Calculated properties

P6_3/mmc TaS2 (0001)/Fd-3m PrPt2 (111) by r2SCAN+rVV10 => W_sep 2.58 J/m^2, minimum interfacial distance 2.53 Å, junction contact potential 2.02 eV
Fm-3m KI(110) on I-42d CuInS2(110), fit 2 by r2SCAN+rVV10 => W_sep 0.352 J/m^2, minimum interfacial distance 2.82 Å, dipole potential step across the interface -1.22 eV
C2/m TaAs2(10-1) on I4/mcm Ta2Ni(110), fit 3 by r2SCAN+rVV10 => W_sep 3.39 J/m^2, minimum interfacial distance 2.43 Å, junction contact potential 0.995 eV
Pm-3m RuAl(100) on P-6m2 WC(10-11), fit 4 by r2SCAN+rVV10 => W_sep 6.16 J/m^2, minimum interfacial distance 2.10 Å, junction contact potential 0.145 eV